First-principles data

Calculations on SrPt<sub>2</sub>Zn<sub>3</sub> (P6/mmm, No. 191) with optB86b-vdW yield a density of states within about 0.4 eV of the Fermi energy of 0.367 states/eV per atom.

Calculations on a neutral titanium-on-zinc antisite defect (Ti<sub>Zn</sub>) in Zr<sub>4</sub>TiZn (Cmmm, No. 65) (supercell of 36 atoms) with DFT-r2SCAN yield a density of states within about 0.4 eV of the Fermi energy of 1.206 states/eV per atom.

With rVV10, we obtain for Ge4Bi3InTe10 (Pm) a density of states within about 0.4 eV of the Fermi energy of 0.264 states/eV per atom.

With DFT-HSE06, we obtain for Al substituting for Co in C15 TaCo2 (Fd-3m) (1 in 16) (remark: doubtful: the run may have ended in a false, metastable or unconverged electronic or spin state) a density of states within about 0.4 eV of the Fermi energy of 0.522 states/eV per atom, a spin polarization around the Fermi energy of 13.11 %, a cell spin magnetic moment of 33.28 μ_B and a largest atomic spin magnetic moment of 2.209 μ_B.

Calculations on an arsenic substitutional on antimony (As<sub>Sb</sub>) in ordered Cs<sub>0.5</sub>Na<sub>0.5</sub>CdSb (P-3m1, No. 164) (1-in-8 replacement) with HSEsol yield a density of states within about 0.4 eV of the Fermi energy of 0.024 states/eV per atom.

With DFT-PBEsol, we obtain for EuRhAl4Si2 (P4/mmm) a density of states within about 0.4 eV of the Fermi energy of 0.539 states/eV per atom, a spin polarization around the Fermi energy of 52.80 % and a largest atomic spin magnetic moment of 6.736 μ_B.

Calculations on Mg substituting for Ag (site 1 of 2) in 4H-Ag (P63/mmc) (1 in 48) with r2SCAN+SOC yield a density of states within about 0.4 eV of the Fermi energy of 0.254 states/eV per atom.

With HSE12s, we obtain for Cr3Si-type V<sub>3</sub>Pt a density of states within about 0.4 eV of the Fermi energy of 0.725 states/eV per atom.

With DFT-r2SCAN, we obtain for Ni substituting for Cu in Y2Rh3Cu (R-3m) (1 in 4) a density of states within about 0.4 eV of the Fermi energy of 0.704 states/eV per atom.

Calculations on Mo8CP3 (P422) with mBEEF yield a density of states within about 0.4 eV of the Fermi energy of 0.677 states/eV per atom.

With DFT-PBEsol, we obtain for an aluminum substitutional on tin (Al<sub>Sn</sub>) in ordered Si<sub>0.5</sub>Sn<sub>0.5</sub> (Pmna, No. 53) (1-in-16 replacement) a density of states within about 0.4 eV of the Fermi energy of 0.127 states/eV per atom.

With DFT-HSE06, we obtain for Sc<sub>2</sub>ZnAl<sub>3</sub> (P6<sub>3</sub>/mmc, No. 194) a density of states within about 0.4 eV of the Fermi energy of 0.544 states/eV per atom.